Calculated properties

We ran r²SCAN on Ba3MgIr2O9 (P-3m1) (at 600 K) and found that its median free path (heat carriers) is 22 nm, its median speed (heat carriers) is 2.9 km/s and its median lifetime (heat carriers) is 6.6 ps. We ran r²SCAN+rVV10 on BaMnS3Sr (No. 62) (for T = 600 K) and found that its median free path (heat carriers) is 8.5 nm, its median speed (heat carriers) is 2.3 km/s and its median lifetime (heat carriers) is 3.7 ps. We ran r²SCAN+U on CrHfO6Ta (No. 102) (for T = 600 K) and found that its median free path (heat carriers) is 26 nm, its median speed (heat carriers) is 3.2 km/s and its median lifetime (heat carriers) is 6.3 ps. We ran r²SCAN on CrV3Se6 (P-1) (at 600 K) and found that its median free path (heat carriers) is 7.0 nm, its median speed (heat carriers) is 2.3 km/s and its median lifetime (heat carriers) is 2.9 ps. We ran r²SCAN+rVV10 on MgO4W (No. 15) (for T = 600 K) and found that its median free path (heat carriers) is 10 nm, its median speed (heat carriers) is 2.6 km/s and its median lifetime (heat carriers) is 3.5 ps. When W (No. 223) (for T = 300 K) is calculated with r²SCAN, the median free path (heat carriers) is 120 nm, the median speed (heat carriers) is 2.3 km/s and the median lifetime (heat carriers) is 51 ps. When durangite (AlAsFNaO4) (for T = 300 K) is calculated with r²SCAN, the median free path (heat carriers) is 23 nm, the median speed (heat carriers) is 3.5 km/s and the median lifetime (heat carriers) is 5.4 ps. We ran r²SCAN+U on AsMgMnO6 (No. 163) (for T = 600 K) and found that its median free path (heat carriers) is 9.4 nm, its median speed (heat carriers) is 3.7 km/s and its median lifetime (heat carriers) is 2.4 ps. When Mg2SeTe (No. 8) (for T = 300 K) is calculated with r²SCAN+rVV10, the median free path (heat carriers) is 91 nm, the median speed (heat carriers) is 2.1 km/s and the median lifetime (heat carriers) is 41 ps. We ran r²SCAN+rVV10 on BiCa2NSr (No. 123) (for T = 600 K) and found that its median free path (heat carriers) is 3.5 nm, its median speed (heat carriers) is 2.3 km/s and its median lifetime (heat carriers) is 2.7 ps. When Bi2W2O9 (Pbcn) (at 300 K) is calculated with r²SCAN, the median free path (heat carriers) is 3.8 nm, the median speed (heat carriers) is 1.9 km/s and the median lifetime (heat carriers) is 2.4 ps. We ran r²SCAN on orthorhombic N4Zr3 (for T = 600 K) and found that its median free path (heat carriers) is 4.3 nm, its median speed (heat carriers) is 2.9 km/s and its median lifetime (heat carriers) is 1.6 ps. We ran r²SCAN on Ca3SiO (Pnma) (at 300 K) and found that its median free path (heat carriers) is 4.8 nm, its median speed (heat carriers) is 2.8 km/s and its median lifetime (heat carriers) is 1.8 ps. When Ga3N4Sc (No. 8) (for T = 300 K) is calculated with r²SCAN, the median free path (heat carriers) is 160 nm, the median speed (heat carriers) is 3.6 km/s and the median lifetime (heat carriers) is 42 ps. When GeHfNi2O6 (No. 146) (for T = 600 K) is calculated with r²SCAN+U, the median free path (heat carriers) is 41 nm, the median speed (heat carriers) is 3.4 km/s and the median lifetime (heat carriers) is 9.5 ps. We ran r²SCAN on BiLaO4 (No. 15) (for T = 300 K) and found that its median free path (heat carriers) is 29 nm, its median speed (heat carriers) is 2.4 km/s and its median lifetime (heat carriers) is 10 ps. When AgAl5S8 (No. 216) (for T = 600 K) is calculated with r²SCAN, the median free path (heat carriers) is 8.6 nm, the median speed (heat carriers) is 2.9 km/s and the median lifetime (heat carriers) is 3.1 ps. We ran r²SCAN on Ti4C3N (Pm-3m) (at 300 K) and found that its median free path (heat carriers) is 74 nm, its median speed (heat carriers) is 5.4 km/s and its median lifetime (heat carriers) is 13 ps. We ran r²SCAN on O5Sc2Si (No. 141) (for T = 300 K) and found that its median free path (heat carriers) is 18 nm, its median speed (heat carriers) is 4.5 km/s and its median lifetime (heat carriers) is 4.5 ps. We ran r²SCAN on HgIn2S4 thiospinel (for T = 300 K) and found that its median free path (heat carriers) is 11 nm, its median speed (heat carriers) is 1.9 km/s and its median lifetime (heat carriers) is 6.6 ps. We ran r²SCAN+U on AgCoF6Rh (No. 149) (for T = 600 K) and found that its median free path (heat carriers) is 3.9 nm, its median speed (heat carriers) is 1.7 km/s and its median lifetime (heat carriers) is 1.9 ps. We ran r²SCAN on K2O2 (No. 64) (for T = 300 K) and found that its median free path (heat carriers) is 17 nm, its median speed (heat carriers) is 2.6 km/s and its median lifetime (heat carriers) is 5.8 ps. When BeLiN (No. 14) (for T = 600 K) is calculated with r²SCAN, the median free path (heat carriers) is 8.7 nm, the median speed (heat carriers) is 5.2 km/s and the median lifetime (heat carriers) is 1.5 ps. We ran r²SCAN+U on Ga2MnO8W (No. 65) (for T = 600 K) and found that its median free path (heat carriers) is 3.6 nm, its median speed (heat carriers) is 3.3 km/s and its median lifetime (heat carriers) is 1.2 ps. We ran r²SCAN on Lu2O4Sr (No. 227) (for T = 600 K) and found that its median free path (heat carriers) is 56 nm, its median speed (heat carriers) is 2.5 km/s and its median lifetime (heat carriers) is 20 ps. When AgCu2VSe4 (P-42m) (at 300 K) is calculated with r²SCAN, the median free path (heat carriers) is 100 nm, the median speed (heat carriers) is 1.5 km/s and the median lifetime (heat carriers) is 57 ps. When La4O7S3Si2 (No. 141) (for T = 600 K) is calculated with r²SCAN, the median free path (heat carriers) is 11 nm, the median speed (heat carriers) is 2.7 km/s and the median lifetime (heat carriers) is 3.0 ps. When NaCl-type LuN (for T = 300 K) is calculated with r²SCAN, the median free path (heat carriers) is 48 nm, the median speed (heat carriers) is 2.7 km/s and the median lifetime (heat carriers) is 19 ps. We ran r²SCAN on Ba4Nb2O12Te (No. 160) (for T = 300 K) and found that its median free path (heat carriers) is 24 nm, its median speed (heat carriers) is 2.7 km/s and its median lifetime (heat carriers) is 6.9 ps. We ran r²SCAN on AgF6Pt (No. 2) (for T = 300 K) and found that its median free path (heat carriers) is 7.4 nm, its median speed (heat carriers) is 1.9 km/s and its median lifetime (heat carriers) is 3.7 ps. We ran r²SCAN+rVV10 on FGeO3P (No. 14) (for T = 300 K) and found that its median free path (heat carriers) is 10 nm, its median speed (heat carriers) is 2.1 km/s and its median lifetime (heat carriers) is 5.0 ps. We ran r²SCAN on O3RuSr (No. 12) (for T = 300 K) and found that its median free path (heat carriers) is 36 nm, its median speed (heat carriers) is 3.3 km/s and its median lifetime (heat carriers) is 10 ps.